Computed values

## elementary step SiH₂F₂* + * → SiHF₂* + H* on TaSi₂(101̄2) with Si termination
r²SCAN+rVV10//rev-vdW-DF2 results
remark: not checked against measurements
reaction energy (each species adsorbed separately): -0.23 eV

## charge-compensated Al/Y co-doped polar orthorhombic Hf₀.₅Zr₀.₅O₂ (Pca2_1) with Al on 3.12% and Y on 3.12% of cation sites and vacancies on 1.56% of O sites, σ = 0, one Hf₁₅Zr₁₅AlYO₆₃ SQS supercell, coherent polarization reversal with polar/spacer layer exchange
r²SCAN+rVV10 results
remark: this method missed its lab check; another path to the same state is lower; real films switch at far lower fields
intrinsic coercive field from the path's steepest slope (forward): 16.6 MV/cm
intrinsic coercive field from the path's steepest slope (backward): 11.0 MV/cm

## sphalerite-type Al₀.₇₅Sc₀.₂₅N with Zn and Si occupying 2.08% and 2.08% of the cation sublattice, respectively, 0 GPa, Al₃₄Sc₁₂SiZnN₄₈ quasirandom supercell, single configuration
r²SCAN+rVV10 results
effective coordination number of Si: 4.0
mean bond length of Si: 1.787 Å
effective coordination number of N: 3.8
mean bond length of N: 1.930 Å

## wurtzite AlN with Ca on 8.33% of the cation sites and Hf on 8.33% of the cation sites, stress-free, one quasi-random Al40Ca4Hf4N48 cell, uniform polarization reversal through the layered hexagonal structure
GGA-PBEsol results
remark: the same calculation in r2SCAN+rVV10 missed its lab check; real films switch at far lower fields
intrinsic coercive field from the path's steepest slope (forward): 19.9 MV/cm
intrinsic coercive field from the path's steepest slope (backward): 18.0 MV/cm

## two H sitting in one O vacancy of amorphous In-Ga-Zn oxide having In:Ga:Zn = 10:1:1, avg. over sites
HISS results
remark: a learned potential made the glass; not checked against measurements; in r2SCAN it would probably ionise first at some sites; a larger cell would probably lower r2SCAN's barrier at most sites
lowest single-hop barrier (charge 0, from two H on metals to one H on metal and a hydroxyl): 1.68 eV

## Nb₂SnC MAX phase
PBEsol + Boltzmann transport results
remark: the same calculation in r2SCAN missed its lab check
phonon-limited resistivity at 373 K (along a): 15.7 μΩ cm
phonon-limited resistivity at 373 K (along c): 33.4 μΩ cm
phonon-limited resistivity at 373 K (averaged over directions): 19.1 μΩ cm

## Cl/NH-terminated β-Si₃N₄(0001) (6.0 Cl/nm², 6.0 NH/nm²), etch step (*N)2(*NH)SiCl + HF(g) → (*N)2(*NH)SiF + HCl(g) (HF replacing Cl), computational cell spanning 1.50 nm² in the surface plane
HSE06-D3(BJ)//r²SCAN+rVV10 results
remark: r2SCAN+rVV10 missed its lab check on barriers
activation barrier (from the adsorbed state): 1.80 eV
transition-state energy (relative to the separated reactants): 1.63 eV
reverse barrier (from the adsorbed products): 2.33 eV

## H₂_ads → 2 H_ads on Mo(110) (CH₂CHCH₂ precoverage = 2.7 nm⁻²), 1.12 nm² of surface per periodic cell
rev-vdW-DF2 results
remark: this method missed its lab check on clean surfaces' barriers
activation barrier from the adsorbed reactant: 0.01 eV
reverse activation barrier from the separately adsorbed products: 1.02 eV
energy of the transition state relative to the gas-phase reactant: -0.40 eV
energy of the transition state less that on the clean surface, both relative to the gas: -0.06 eV

## gas-phase dissociative ionization e⁻ + AlMe2(dmae) → AlMe(dmae)⁺ + CH3 + 2 e⁻, dmae: 2-dimethylaminoethoxo
ωB97M-V//ωB97X-D3(BJ) results
remark: not checked against measurements
thermochemical threshold energy at 0 K: 8.57 eV

## the reaction CCO* → C2* + O* on Rh(111) precovered with 7.9 O per nm², 1.01 nm² cell
harmonic transition-state theory on r²SCAN+rVV10//rev-vdW-DF2 results
remark: the same calculation in rev-vdW-DF2 missed its lab check on clean surfaces' barriers; the layer rearranges into a higher form than its reference, and a lower one may exist; the search may have missed a lower arrangement of the layer; the slab's lower magnetic state isn't used
log10 of the forward rate constant in s⁻¹ (200 °C): -24.3
log10 of the forward rate constant in s⁻¹ (300 °C): -18.0
log10 of the forward rate constant in s⁻¹ (400 °C): -13.6
log10 of the backward rate constant in s⁻¹ (300 °C, per site at unit coverages): 4.7

## otherwise clean Si(001)-2×1 at ε∥ = +1.5%, reaction SiH2Cl* → SiH2* + Cl* (decomposition of an adsorbed fragment; the group's Cl moves to a surface Si atom that is three or more bonds from its site, and its Si atom bonds to a surface Si atom that is two bonds from its site) at the two atoms of one dimer (Si-SiH2Cl and Si-Cl), cell cross-section 2.44 nm² parallel to the surface
transition-state theory on RPBE//r²SCAN+rVV10 results
remark: r2SCAN+rVV10 missed its lab check on barriers; a bare dimer is flat rather than buckled in some state; on this stretched face a flat dimer may be lower; the path was followed in a higher electronic state
log10 of the rate constant of crossing the barrier in s⁻¹ (from the start of the path, 400 °C): 5.2
log10 of the rate constant of crossing the barrier in s⁻¹ (from the start of the path, 600 °C): 6.8
log10 of the rate constant of crossing the barrier in s⁻¹ (from the start of the path, 800 °C): 7.8
log10 of the rate constant of crossing the barrier in s⁻¹ (from the start of the path, 1000 °C): 8.5

## am-InGaZnO₄, O atom (neighbours Ga at 1.79 Å (which has 4 O), In at 2.05 Å (5 O), Zn at 2.09 Å (5 O)), pristine structure from quench run 1, 1 eV line broadening, absolute energy scale set by the measured peak of ZnO
LAK with a full core hole on r²SCAN geometries results
remark: such values missed their lab check; a learned potential made the glass
onset of the O K-edge absorption (where the cross-section reaches 0.25 Mb): 531.42 eV
centroid of the O K-edge absorption (over 528 to 548 eV): 538.58 eV
peak energy of the O K-edge absorption (1st of 4 peaks): 533.8 eV
peak energy of the O K-edge absorption (2nd of 4 peaks): 539.2 eV
peak energy of the O K-edge absorption (3rd of 4 peaks): 541.0 eV
peak energy of the O K-edge absorption (4th of 4 peaks): 545.6 eV

## otherwise clean Ge(001)-2×1 at ε∥ = +1.5%, reaction SiH2* → SiH* + H* (decomposition of an adsorbed fragment; the group's H moves to a surface Ge atom that is two bonds from its site) bridging the two atoms of one dimer (Ge and Ge), cell cross-section 2.64 nm² parallel to the surface
RPBE//r²SCAN+rVV10 results
remark: r2SCAN+rVV10 missed its lab check on barriers
activation barrier: 1.30 eV
reverse barrier: 0.98 eV

## InAs (F4̄3m, #216), brittle cleavage parallel to the (110) crystallographic plane, indium and arsenic in the top layer of each fracture surface, split between planes spaced 2.16 Å apart
PBEsol on rescaled r²SCAN geometries results
remark: not checked against measurements
relaxed work of separation (both faces together, in the 1×1 cell): 1.097 J/m²
rigid work of separation (both faces together, unrelaxed): 1.885 J/m²
peak traction (in rigid separation, estimated at r2SCAN's peak opening): 12.1 GPa

## amorphous SiO₂ with 4.1 OH per 100 Å² of surface, tetrakis(dimethylamido)hafnium adsorbed on a full inhibitor layer of tris(dimethylamino)(methyl)silane (bound by SiMe(NMe2)3 + H* → SiC5H15N2* + C2H7N; 1.4 per nm²), 10 Pa gas pressure, 1.45 nm² cell
transition-state theory on HSE06-D3(BJ)//r²SCAN+rVV10 results
remark: not checked against measurements; one patch of a glass that a learned potential made; the slab has a lower form; with estimated vibrations
log10 of the equilibrium fractional coverage by the intact molecule, ignoring reactions (250 °C): -6.6

## zinc-blende InP, gallium substituting for indium, uncharged
HSE06 results
on-site force constant of Ga (in any direction): 8.8 eV/Å²

## the reaction N(CH3)3* + O* → CH3N(CH2)CH3* + OH* on Ru(0001)
harmonic transition-state theory on r²SCAN+rVV10//rev-vdW-DF2 results
remark: the same calculation in rev-vdW-DF2 missed its lab check on barriers
log10 of the forward rate constant in s⁻¹ (200 °C, per site at unit coverages): -2.7
log10 of the forward rate constant in s⁻¹ (300 °C, per site at unit coverages): 0.0
log10 of the forward rate constant in s⁻¹ (400 °C, per site at unit coverages): 1.9
log10 of the backward rate constant in s⁻¹ (300 °C, per site at unit coverages): 2.4

## AlMe2Cl adsorbed on zinc-blende ZnS(110), with one H2S for each top Zn, a third of them split into SH and H, coverage 0.82 per nm², intact
rev-vdW-DF2//r²SCAN+rVV10 results
remark: not checked against measurements
adsorption energy (against half a free [AlMe2Cl]2 molecule): -0.54 eV

## gas-phase reaction Al(CH3CH2CH2CH2)(CH3)2 → Al(C2H5)(CH3)2 + C2H4
transition-state theory on r²SCAN-D4//PBE0-D3(BJ) with Lindemann falloff results
remark: the same calculation in ωB97M-V missed its lab check on main-group rates
log10 of the rate constant in s⁻¹ (300 °C, in 100 Pa of N2): -0.1

## free pair of neutral aluminum and rhenium atoms, most stable electronic state found, E = 0 for the dissociated atoms
scalar-relativistic ωB97M-V results
remark: not checked against measurements; lacks spin-orbit coupling, which matters here
interaction energy (1.5 Å apart): 13.06 eV
interaction energy (1.6 Å apart): 8.136 eV
interaction energy (1.8 Å apart): 2.589 eV
interaction energy (2 Å apart): 0.235 eV
interaction energy (2.2 Å apart): -0.627 eV

## aqueous cleavage of the Zn-O bond of Zn(OH)(H2O)2-OGa(OH)2(H2O) (a cluster model of an oxide of In, Ga, Zn or Sn, such as IGZO or ITO) by acid hydrolysis with H3O⁺, hydrolytic pathway, 1 M etchant, 3 added explicit waters
PBE0-D3(BJ)/SMD//B3LYP-D4 results
remark: this method missed its lab check; the change with temperature is unreliable; the metal has fewer neighbors than in many solids, so may react far more easily than its film; the metal may hold too few waters; ωB97M-V's barriers on metals are below measured ones; forms with a further bridge, which can be much lower, were left out
log10 of the Eyring rate per bond in s⁻¹ (80 °C, 1 mol/L of etchant): 10.8
log10 of the Eyring rate per bond in s⁻¹ (160 °C, 1 mol/L of etchant): 11.1

## amorphous InZnO_x (In/Zn = 1/3), Zn atom (bonded to 4 O; 3.21 Å from the defect) at an O vacancy (charge +2; the missing O was bonded to 4 Zn; nearest metals Zn at 2.4 Å, Zn at 2.5 Å, Zn at 2.5 Å, Zn at 2.6 Å and Zn at 2.8 Å)
r²SCAN results
remark: such values missed their lab check; a learned potential made the glass; the sign means little, as η is near 1
quadrupole coupling C_Q of ⁶⁷Zn: -12.7 MHz
field-gradient asymmetry η: 0.91

## LaPdPb (P6̄2m, #189), r2SCAN-relaxed structure
r²SCAN + Boltzmann transport with a constant mean free path results
remark: this method missed its lab check; the bands' parts of the mean Hall coefficient nearly cancel, so unequal scattering could change even its sign; so anisotropic that a polycrystal's value can lie far from the mean
ordinary weak-field Hall coefficient at 295 K (negative if electron-like) (field along a): 4.32 ×10⁻¹⁰ m³/C
ordinary weak-field Hall coefficient at 295 K (negative if electron-like) (field along c): -24.6 ×10⁻¹⁰ m³/C
ordinary weak-field Hall coefficient at 295 K (negative if electron-like) (averaged over directions): -5.33 ×10⁻¹⁰ m³/C

## free pair of neutral helium and gallium atoms, spin treatment: unrestricted, state: lowest found
scalar-relativistic r²SCAN results
net number of unpaired spins (0.3 Å apart): 3
net number of unpaired spins (0.35 Å apart): 3
net number of unpaired spins (0.4 Å apart): 3
net number of unpaired spins (0.45 Å apart): 3
net number of unpaired spins (0.5 Å apart): 3
net number of unpaired spins (0.6 Å apart): 1